Computed values

C7H6N4S3 [P2_1]
functional: r²SCAN+rVV10 shifted to the HSE06 gap
long-wavelength refractive index: 2.19
clamped-ion dielectric permittivity ε(∞): 4.79
optical constant n at 589 nm: 2.28
long-wavelength birefringence: 0.730
birefringence at a wavelength of 589 nm: 1.358
optical absorption edge at 1 μm⁻¹ (direct transitions only): 1.80 eV